Al(N(CH3)2)(C2H5)(ad) dissociation to Al(C2H5)(ad) + N(CH3)2(ad) over Al3Ti(110) (Al termination)
functional: RPBE//rev-vdW-DF2
ETS − EIS, with the adsorbed reactant as initial state: 0.69 eV

zinc blende Ge0.5Si0.5 in F-43m, #216, interstitial nitrogen atom, ordered structure, -1 charge state, electron-phonon scattering neglected
functional: HSE06 (partly with r2SCAN force constants) + T-matrix and Boltzmann transport
remark: the same calculation in r2SCAN missed its lab check on dopants that give free carriers; from a small supercell, whose images affect the defect strongly; the real, disordered material conducts heat much less well
lattice thermal conductivity (LTC) with 1 × 10^17 defects/cm^3 at T = 300 K: 132 W/m·K
kL (300 K, defect conc. 1e18 cm⁻³): 128 W/m·K
lattice heat conductivity for 1 × 10¹⁹ defects per cubic centimeter at 300 K: 102 W/m·K
lattice thermal conductivity (LTC) with 1 × 10^20 defects/cm^3 at T = 300 K: 50.2 W/m·K
κL at 300 K with 1 × 10²¹ defects/cm³: 18.0 W/m·K

bare GaN(10-10), C atom (in C5H7O2; bonded to 3 H and C; one of 2 alike) of reacted acetylacetone (enol) (split into C5H7O2 (on Ga) and H (on N)), coverage 1.01 per nm²
functional: r2SCAN ΔSCF on r2SCAN+rVV10 geometries
remark: its lab check passed, but had no case like this; other products may be lower
C 1s XPS peak position on a binding-energy scale zeroed at the adsorbate-free surface's vacuum level and calibrated with one measured line: 290.02 eV

•Si≡Si2O dangling-bond center close to the interface in HfO2/nitrided SiO2/Si(001), depth 0.4 Å in the Si, upper (001) face against SiO2, interface 1
functional: r²SCAN
remark: one site in one model; the same calculation in HSE06 failed its lab check
ε(+1/0) − E_VBM, Si: 0.01 eV

fcc aluminum, diffusion of aluminum-site niobium via aluminum vacancies, path: the lowest for long-range travel
functional: r²SCAN
E_mig: 2.09 eV

wet-etch step in which HCl in water breaks the Y-O bond of the Y2O3 cluster model Y(OH)2(H2O)-OY(OH)2(H2O), 3 extra explicit H2O, [preassociated etchant] = 1 M, via initial coordination of the entering group to the metal
functional: B3LYP-D4/C-PCM
remark: this method missed its lab check; the metal has fewer neighbors than in many solids, so may react far more easily than its film; the metal may hold too few waters; ωB97M-V's barriers on metals are below measured ones; forms with a further bridge, which can be much lower, were left out
Gibbs free energy increase at 25 °C between the two points that define the ωB97M-V barrier: 51.0 kJ/mol

pristine Ru(0001), C atom (in C14H17Ru; bonded to H, 2 C and Ru, and to Ru of the surface; one of 2 alike) of the adsorbed product of the step Ru(EtCp)2 → C14H17Ru* + H* (Ru(EtCp)2 dissociates at a C-H bond of an ethyl's CH3), surface coverage 0.99 nm⁻²
functional: PBEsol ΔSCF on r2SCAN+rVV10 geometries
remark: not checked against measurements; the product may have lower forms
shift in carbon 1s binding energy from that of carbon bonded to H, 2 C and Ru in gaseous bis(ethylcyclopentadienyl)ruthenium, 1.43, 1.43 and 2.18 Å from its non-hydrogen neighbors, once the adsorbate-free surface's work function is added: 0.42 eV

amorphous multicomponent oxide with In, Ga and Zn cations in a mole ratio of 5:1:3, In atom (with a share of the trapped electrons; neighbours O at 2.09, 2.11 and 2.19 Å; nearest metal In at 2.81 Å; 3.85 Å from the defect) at interstitial H (charge -1; as a hydroxyl; nearest metals Zn at 2.4 Å, Ga at 2.5 Å, In at 2.6 Å, In at 2.7 Å and In at 2.8 Å)
functional: r²SCAN
remark: such values missed their lab check, which had only other elements; a learned potential made the glass; metals trap two of the electrons, and in HSE06 such forms are almost never as stable as charge +1
quadrupole coupling constant C_Q of ¹¹⁵In: -295 MHz
EFG asymmetry parameter η: 0.64